Calculated properties

| Compound | Space group | Method | Result |
|---|---|---|---|
| CaGa₂Br₄ | C2/m | r²SCAN+rVV10 shifted to the HSE06 gap | refractive index at 589 nm (along c) 2.23; refractive index at 589 nm (along b) 2.25; refractive index at 589 nm (perpendicular to the bc plane) 2.57 |
| nickel tantalate | P321 | r²SCAN+U shifted to the HSE06 gap | refractive index at 589 nm (across c) 2.24; refractive index at 589 nm (along c) 2.34 |